[revPBE+D3(BJ)] CaH2O2 in P-3m1, freestanding sheet, 3 layers: E_vac − E_CBM = 0.99 eV
[DFT-r2SCAN] MgZn2Se3(010) slab in Imm2, 18.3 Å film: E_vac − E_CBM = 3.87 eV
[r2SCAN+SOC] GaP, (110) film, about 10 Å thick: E_vac − E_CBM = 4.36 eV
[WC] Bi2Sb2SeTe5, neutral Te vacancy (next to 2 Bi and 1 Sb) in a sheet, 20-atom cell (remark: doubtful): E_vac − E_CBM = 4.42 eV
[DFT-PBE] K3P in P63/mmc, (0001) surface, 15.2 Å film: E_vac − E_CBM = 1.86 eV
[DFT-PBE] Ga2AlPAs2(11-20) slab in P3m1, 4.0 Å film: E_vac − E_CBM = 3.65 eV
[DFT-PBEsol] GaAlO3(11-20) slab in R3c, 4.9 Å film: E_vac − E_CBM = 4.75 eV
[DFT-PBE] In2Ga2AlSb5(11-20) slab in R3m, 4.5 Å film: E_vac − E_CBM = 3.79 eV
[DFT-PBE] boron arsenide, O substitutional on As in a sheet, 1 in 16: E_vac − E_CBM = 4.05 eV
[DFT-r2SCAN] 3C-silicon carbide(110) slab in F-43m, 6.2 Å film, hydrogen-capped: E_vac − E_CBM = 2.50 eV
[DFT-PBEsol] hexagonal-diamond germanium(10-10) slab, 3.5 Å film, hydrogen-capped: E_vac − E_CBM = 3.40 eV
[PBE+D3(BJ)] Sb2SeTe2 in R3m, sheet, 2 layers (remark: doubtful): E_vac − E_CBM = 4.90 eV
[rev-vdW-DF2] ZrSSe in P3m1, freestanding sheet, 1 layer (remark: doubtful): E_vac − E_CBM = 5.32 eV
[HSE06@PBE] HfSn3Se3S5, freestanding sheet: E_vac − E_CBM = 5.53 eV
[DFT-PBEsol] HfSnS4(110) slab in Imma, 5.1 Å film: E_vac − E_CBM = 4.89 eV
[DFT-r2SCAN] tetragonal lithium indium oxide(110) slab, 9.2 Å film: E_vac − E_CBM = 3.55 eV
[LAK] In2GaAlAs4(010) slab in Cm, 8.4 Å film: E_vac − E_CBM = 3.77 eV
[DFT (LDA)] 2H-tin disulfide, freestanding sheet, 2 layers: E_vac − E_CBM = 5.41 eV; vs lab value: SnS2 (P-3m1): electron affinity = 4.2 eV
[rev-vdW-DF2] GeSb2Se4 in R3m, sheet, 1 layer (remark: doubtful): E_vac − E_CBM = 5.75 eV
[PBE0@PBE] PdTa2N3Br3 in Cm, freestanding sheet, 1 layer (remark: doubtful): E_vac − E_CBM = 4.66 eV
[DFT-PBEsol] Sb2Se2Te, neutral Se vacancy in a sheet, 35-atom cell: E_vac − E_CBM = 4.57 eV
[DFT-PBEsol] GaAl2N3 in Cmc21, (100) surface, 4.7 Å film: E_vac − E_CBM = 3.68 eV
[DFT-PBE] hexagonal gadolinium chloride(0001) slab, 4.1 Å film: E_vac − E_CBM = 5.60 eV
[r2SCAN+D3(BJ)] rhombohedral bismuth triiodide, freestanding sheet, 2 layers: E_vac − E_CBM = 3.86 eV
[DFT (LDA)] delta-GaSe in P63mc, sheet, 1 layer: E_vac − E_CBM = 4.10 eV; vs lab value: GaSe (phase not stated): electron affinity = 3.35 eV
[DFT-r2SCAN] Sn2GeSeTe2 in P3m1, (11-20) surface, 8.5 Å film: E_vac − E_CBM = 3.97 eV
[DFT-r2SCAN] Pt3SSe5, freestanding sheet (remark: doubtful): E_vac − E_CBM = 4.21 eV
[DFT-PBE] In2GaAs2Sb(010) slab in Imm2, 19.6 Å film: E_vac − E_CBM = 4.32 eV
[DFT-PBEsol] BN, (10-10) film, about 9 Å thick, with In for the outermost B: E_vac − E_CBM = 4.40 eV
[DFT-PBEsol] HfZrC2 in R-3m, (10-10) surface, 3.8 Å film: E_vac − E_CBM = 3.25 eV
[DFT-PBEsol] SrCu2O3(100) slab in Cmmm, 7.8 Å film: E_vac − E_CBM = 4.27 eV
[rev-vdW-DF2] Sr2PdO3, (001) thin film, about 13 Å thick: E_vac − E_CBM = 2.80 eV